First-principles data

HSE06 ΔSCF on r2SCAN+rVV10 geometries run on non-crystalline SiO2 carrying 4.1 OH per nm² of surface, O atom (in C6H15O3Si; bonded to C and Si; accepting an H bond from O) of the adsorbed product of the step O-H* + Si(OEt)4 → O-Si(OEt)3* + EtOH, coverage 0.69 per nm² (remark: its lab check passed, but had no case like this; one small patch, and a learned potential made the glass; the surface is metastable, as it has a lower form; the product may have lower forms) finished: O 1s core ionization energy (relative to the vacuum level of the surface with no adsorbate, calibrated using one experimental peak) = 538.14 eV, EB(O 1s) − EB(substrate O 1s) = -0.03 eV